Simulation summary

## B$_3$N$_2$As (P3m1, trigonal), neutral missing arsenic atom (VAs) (site 1 of 2), 48-atom host supercell
HSE results
density of states within about 0.4 eV of the Fermi level: 0.047 states/eV per atom

## CuAsO$_2$ (P$\bar{1}$, triclinic), two-dimensional crystal, 3L
PBEsol+D3(BJ) results
electron affinity: 3.24 eV

## Sn$_3$PtS$_7$Te (R3m, rhombohedral)
HSE results
theoretical widest gap near the Fermi level: 1.026 eV
theoretical gap between filled and empty levels: 1.026 eV

## C40 NbSi2 (P6422), (11-20) surface, 4.0 Å film
r²SCAN results
surface energy: 2.10 J/m²

## In$_2$AlAsSb$_2$ (Pm, monoclinic), neutral aluminum antisite on the arsenic site (AlAs) (next to 2 Al and 2 In), vs. pure elements, 24 atoms/cell
PET-OMat-S (machine-learned potential) results
formation energy: 2.03 eV

## Sb$_2$SSe$_2$ (R$\bar{3}$m, rhombohedral)
PET-OMat-S+D3(BJ) (machine-learned potential) results
lowest optical phonon at the zone centre (negative if imaginary): 48.93 cm⁻¹

## LiIO3 (P63), (10-10) surface, 4.7 Å film
vdW-DF-C09 results
ionization potential: 6.18 eV

## Ge$_6$SnSe$_8$, arsenic atom occupying a selenium lattice site (AsSe) (site 4 of 4) in a sheet, 1/16 substitution
GGA-PBEsol results
net spin moment of the cell: 1 μB
largest spin moment on one atom: 0.137 μB

## ordered In$_{0.375}$Ga$_{0.5}$Al$_{0.125}$As (Cm, monoclinic), neutral missing indium atom (VIn) (site 1 of 3), vs. pure elements, 32 atoms/cell
PET-OMat-S+D3(BJ) (machine-learned potential) results
formation energy: 2.97 eV

## Ca$_2$AgIn, thin (100)-oriented layer, ~10 Å slab cut parallel to {110} of the cubic parent structure, with Ba occupying the outermost Ca sites
GGA-PBEsol results
mean distance to the nearest neighbour: 3.115 Å
height between the outermost atoms: 9.284 Å
distance from a replaced site to the nearest atom of the rest of the film: 3.366 Å

## Pb$_3$GeSe$_4$ (C2/m, monoclinic)
HSE results
theoretical band gap: 0.39 eV

## Ge$_2$Si$_3$C$_3$ (Pm, monoclinic)
r²SCAN results
lattice constant a: 4.791 Å
lattice constant b: 3.143 Å
lattice constant c: 6.917 Å